Computed values

MgNi3V4O12 [C2/m] by r2SCAN -> largest spin moment on one atom 1.580 μB
Ga2InYN4 [Pmmm] by PET-MAD-S 1.6 (machine-learned potential) -> volume 11.7 Å³/atom
Ir6YCeB4 [P6/mmm] by MACE-MPA-0 (machine-learned potential) -> lowest optical phonon at the zone centre (negative if imaginary) 66.94 cm⁻¹
YLuGa2O6 [I-42m], at 2.5 GPa by PET-MAD-S 1.6 (machine-learned potential) -> volume 10.7 Å³/atom